Simulation summary

formula; space group; theory; result; lab value
Ga3Al3AsP5; P1; GFN1-xTB (tight binding); θ_D from the mean sound velocity 390.7 K; -
CoCuAl2; P4/mmm; RPBE; "electronic density of states near the Fermi level (within about 0.2 eV) 0.345 states/eV per atom; Fermi-surface average of v_F 6.034 10⁵ m/s; near-E_F spin polarization 5.29 %; largest single-site spin moment (m_max) 0.527 μB"; -
pyrite FeS2; Pa-3; PET-MAD-S 1.6 (machine-learned potential); bulk modulus 156 GPa; bulk modulus 143 GPa (pyrite, 298 K, DAC XRD compression)
ordered ZrSSe0.5Te0.5; Pm; PBE+D3(BJ); average volume per atom 24 Å³/atom; -